First-principles data

## YAuSi (P63/mmc)
rev-vdW-DF2 results
density of electronic states g(E) within roughly 0.4 eV on either side of the Fermi level: 0.444 states/eV per atom

## Ti2Mo3Si3 (Ibam)
DFT (PBEsol) results
volume: 14.3 Å³ per atom

## B1 zinc oxide, Cd-for-Zn substitution, 1/16 substitution
r²SCAN+rVV10 results
substitution energy: 1.07 eV

## titanium trialuminide (#139)
HSE12s results
density of electronic states g(E) within roughly 0.4 eV on either side of the Fermi level: 0.295 states/eV per atom